DFT results

r2SCAN meta-GGA gives the Ge_Ga–Cd_Ga pair in wurtzite gallium(III) nitride (charge 0, atom: N with 1 Ge at 1.83 Å, 2 Ga at 1.93 to 1.94 Å and 1 Cd at 2.22 Å, 1.8 Å from the defect) a net Bader charge on N in the ground state of -1.59 e and a Δq_Bader(N) relative to the pristine bulk of 0.02 e.